According to LAK, HfSiTa (space group #46) has a calculated electronic band gap of 0.00 eV.